Computed values

Formula & Case & Theory & Remark & Result \\
\hline
α-cristobalite SiO2(101) with 4.9 single silanols per nm² & band of the symmetric Si-O stretch of O bonded to two Si (mixed with the motion of the slab's own bonds; skeletal bend at Si bonded to C and three O; one mode per cell) at the reacting site after the step O-H* + SiPh(OMe)3 → O-SiPh(OMe)2* + MeOH, 1.6 nm² cell & r2SCAN+rVV10 & the product may have lower forms & average length of the stretching bonds 1.613 Å; Cartesian interatomic force constant along the bond 26.7 eV/Å² \\
silicon (001) (clean, 2x1 reconstruction) & band of the symmetric Si-H stretch of SiH2 bonded to C and Ge (one mode per cell) at the reacting site after the step SiH3CH3(g) → SiH2CH3* + H* (at neighbouring atoms of two dimers in one row (bare Ge and bare Ge)), 2.4 nm² supercell & PBEsol & the product may have lower forms & average length of the stretching bonds 1.499 Å \\
Ge(100)-(2×1)-H phase with all dimers doubly occupied as H–Ge–Ge–H & band of the symmetric C-H stretch of CH3 bonded to N (mixed with the C-H stretch of CH2 bonded to C and N; the higher in wavenumber of 2 such; one mode per cell) at the reacting site after the step Ge-H* + Hf(NEtMe)4 → Ge-Hf(NEtMe)3* + HNEtMe, 1.3 nm² supercell & PBEsol & the product may have lower forms & average length of the stretching bonds 1.110 Å \\
hydroxylated α-Al2O3(0001) (15.3 bridging OH/nm²) & band of the O-H stretch of OH bonded to two Al (mixed with the O-H stretch of weakly hydrogen-bonded OH bonded to two Al; one mode per cell) at the reacting site after the step O-H* + SiH2Cl2 → O-SiH2Cl* + HCl, 1.4 nm² supercell & r2SCAN+rVV10 & the product may have lower forms & average length of the stretching bonds 0.959 Å; Cartesian interatomic force constant along the bond 49.2 eV/Å²; portion of the band attributable to the stated motion 51 % \\
AlN(0001) with Al on-top site coverages θ(OH) = 0.75 and θ(H2O) = 0.25 & band of the O-H stretch of hydrogen-bonded OH2 bonded to Al (the 2nd highest in wavenumber of 6 such; one mode per cell), 1.0 nm² supercell & r2SCAN+rVV10 & the slab has an unscreened polarization field & average length of the stretching bonds 1.003 Å; H-bond length d(H···O) 1.72 Å \\
β-phase Si3N4 (0001) surface with areal densities of 6.0 NH2/nm² and 6.0 NH/nm² & band of the antisymmetric N-H stretch of hydrogen-bonded NH2 bonded to Si (the higher in wavenumber of 2 such; one mode per cell) at the reacting site after the step N-MoF5* + N2H4 → N-MoF4(NHNH2)* + HF (earlier: MoF6 binds at N-H and loses F as HF; one surface proton had also moved), 1.5 nm² supercell & PBEsol & the product may have lower forms & average length of the stretching bonds 1.017 Å \\
bare Ru(0001) & band of the C-H stretch of CH3 bonded to N (the 2nd highest in wavenumber of 5 such; 4 modes per cell) at the reacting site after the step Hf(NMe2)4 → Hf(NMe2)3* + NMe2*, 1.0 nm² cell & PBEsol & the product may have lower forms & average length of the stretching bonds 1.113 Å \\